First-principles data

Q: What does DFT-r2SCAN give for dititanium nitride in R3̄m, No. 166?
A: The bare plasma frequency ωpl is 3.29 eV, the RMS Fermi velocity is 3.60 ×10⁵ m/s, the ρλ is 17.1 ×10⁻¹⁶ Ω m², the minimum unscreened plasma frequency is 2.08 eV, the highest plasma frequency ωp in any direction is 3.76 eV and the resistivity–mean free path product along the best axis is 13.2 ×10⁻¹⁶ Ω m².

Task: estimate the DFT-r2SCAN result for Y₂AlSi (yttrium aluminum silicide) in Pmc2₁, No. 26.
Answer: bare plasma frequency ωpl 2.29 eV, RMS Fermi velocity 3.61 ×10⁵ m/s, ρλ 35.8 ×10⁻¹⁶ Ω m², minimum unscreened plasma frequency 0.85 eV, highest plasma frequency ωp in any direction 3.74 eV and resistivity–mean free path product along the best axis 14.4 ×10⁻¹⁶ Ω m²

Q: What does DFT-r2SCAN give for Pd₂Fe₂Zr₂HfAs₄ in Pm, No. 6?
A: The bare plasma frequency ωpl is 1.27 eV, the RMS Fermi velocity is 2.65 ×10⁵ m/s, the ρλ is 85.7 ×10⁻¹⁶ Ω m², the minimum unscreened plasma frequency is 0.85 eV, the highest plasma frequency ωp in any direction is 1.53 eV and the resistivity–mean free path product along the best axis is 60.5 ×10⁻¹⁶ Ω m².

Task: estimate the DFT-r2SCAN result for TaNbW in C2/m.
Answer: bare plasma frequency ωpl 6.81 eV, RMS Fermi velocity 5.69 ×10⁵ m/s, ρλ 6.55 ×10⁻¹⁶ Ω m², minimum unscreened plasma frequency 5.30 eV, highest plasma frequency ωp in any direction 7.47 eV and resistivity–mean free path product along the best axis 5.37 ×10⁻¹⁶ Ω m²

Q: What does DFT-r2SCAN give for the Sc-Zr-W compound ScZrW₄ in F4̄3m, No. 216?
A: The bare plasma frequency ωpl is 3.98 eV, the RMS Fermi velocity is 4.32 ×10⁵ m/s and the ρλ is 15.9 ×10⁻¹⁶ Ω m².

Task: estimate the DFT-r2SCAN result for Y₁₀Ge₃Se₇ in C2/m, No. 12.
Answer: bare plasma frequency ωpl 3.91 eV, RMS Fermi velocity 6.91 ×10⁵ m/s, ρλ 23.0 ×10⁻¹⁶ Ω m², minimum unscreened plasma frequency 3.80 eV, highest plasma frequency ωp in any direction 4.07 eV and resistivity–mean free path product along the best axis 21.3 ×10⁻¹⁶ Ω m²

Task: estimate the DFT-r2SCAN result for Ba₂SrTaO₆ (barium strontium tantalum oxide) in C2/m, No. 12.
Answer: bare plasma frequency ωpl 0.92 eV, RMS Fermi velocity 0.90 ×10⁵ m/s, ρλ 57.9 ×10⁻¹⁶ Ω m², minimum unscreened plasma frequency 0.85 eV, highest plasma frequency ωp in any direction 1.00 eV and resistivity–mean free path product along the best axis 50.9 ×10⁻¹⁶ Ω m²

Q: What does DFT-r2SCAN give for Co₂CaSiB in I4mm, No. 107?
A: The bare plasma frequency ωpl is 3.95 eV, the RMS Fermi velocity is 4.42 ×10⁵ m/s, the ρλ is 14.1 ×10⁻¹⁶ Ω m², the minimum unscreened plasma frequency is 3.51 eV, the highest plasma frequency ωp in any direction is 4.71 eV and the resistivity–mean free path product along the best axis is 10.4 ×10⁻¹⁶ Ω m².

Q: What does DFT-r2SCAN give for La₂CoP (lanthanum cobalt phosphide) in Amm2, No. 38?
A: The bare plasma frequency ωpl is 2.32 eV, the RMS Fermi velocity is 3.33 ×10⁵ m/s, the ρλ is 33.3 ×10⁻¹⁶ Ω m², the minimum unscreened plasma frequency is 1.35 eV, the highest plasma frequency ωp in any direction is 2.77 eV and the resistivity–mean free path product along the best axis is 24.3 ×10⁻¹⁶ Ω m².

Q: What does DFT-r2SCAN give for Sc2RuSi2 in C2/m?
A: The bare plasma frequency ωpl is 2.02 eV, the RMS Fermi velocity is 2.13 ×10⁵ m/s, the ρλ is 29.8 ×10⁻¹⁶ Ω m², the minimum unscreened plasma frequency is 1.61 eV, the highest plasma frequency ωp in any direction is 2.34 eV and the resistivity–mean free path product along the best axis is 21.4 ×10⁻¹⁶ Ω m².

Task: estimate the DFT-r2SCAN result for Y₂PtSi₃ (yttrium platinum silicide) in Fmmm, No. 69.
Answer: bare plasma frequency ωpl 3.39 eV, RMS Fermi velocity 4.51 ×10⁵ m/s, ρλ 20.3 ×10⁻¹⁶ Ω m², minimum unscreened plasma frequency 2.76 eV, highest plasma frequency ωp in any direction 3.74 eV and resistivity–mean free path product along the best axis 17.7 ×10⁻¹⁶ Ω m²

Task: estimate the DFT-r2SCAN result for V₁₂Au₃Si (vanadium gold silicide) in Pmmm, No. 47.
Answer: bare plasma frequency ωpl 1.58 eV, RMS Fermi velocity 1.10 ×10⁵ m/s, ρλ 23.8 ×10⁻¹⁶ Ω m², minimum unscreened plasma frequency 1.15 eV, highest plasma frequency ωp in any direction 1.86 eV and resistivity–mean free path product along the best axis 17.3 ×10⁻¹⁶ Ω m²

Task: estimate the DFT-r2SCAN result for Fe₆NiGe (iron nickel germanide) in C2/m, No. 12.
Answer: bare plasma frequency ωpl 5.32 eV, RMS Fermi velocity 4.26 ×10⁵ m/s, ρλ 10.7 ×10⁻¹⁶ Ω m², minimum unscreened plasma frequency 4.87 eV, highest plasma frequency ωp in any direction 5.61 eV and resistivity–mean free path product along the best axis 9.36 ×10⁻¹⁶ Ω m²

Q: What does DFT-r2SCAN give for TaSrTeO₆ in P3̄1c, No. 163?
A: The bare plasma frequency ωpl is 1.49 eV, the RMS Fermi velocity is 1.75 ×10⁵ m/s, the ρλ is 40.8 ×10⁻¹⁶ Ω m², the minimum unscreened plasma frequency is 0.34 eV, the highest plasma frequency ωp in any direction is 1.81 eV and the resistivity–mean free path product along the best axis is 27.9 ×10⁻¹⁶ Ω m².

Q: What does DFT-r2SCAN give for the Ti-Fe-Rh compound Ti₂FeRh in Fm3̄m, No. 225?
A: The bare plasma frequency ωpl is 4.57 eV, the RMS Fermi velocity is 4.45 ×10⁵ m/s, the ρλ is 10.8 ×10⁻¹⁶ Ω m² and the spin polarization P of the electric current is 53 %.

Q: What does DFT-r2SCAN give for RhPtGe₂ (rhodium platinum germanide) in Pmc2₁, No. 26?
A: The bare plasma frequency ωpl is 3.83 eV, the RMS Fermi velocity is 7.46 ×10⁵ m/s, the ρλ is 26.6 ×10⁻¹⁶ Ω m², the minimum unscreened plasma frequency is 2.76 eV, the highest plasma frequency ωp in any direction is 5.29 eV and the resistivity–mean free path product along the best axis is 14.4 ×10⁻¹⁶ Ω m².